Formula & Case & Theory & Minimum bond distance r_min(O–Mg) [angstrom] & Largest bonded O–Mg distance [angstrom] & O–C bond length to the adsorbate [angstrom] \\
\hline
bare MgO(100) & surface O atom (bonded to 4 Mg, and to C of the adsorbate; 0.3 Å above the adsorbate-free surface's top heavy atom) beside intact adsorbed W(CO)6, coverage 0.71 per nm² & r²SCAN+rVV10 & 2.11 & 2.36 & 1.41 \\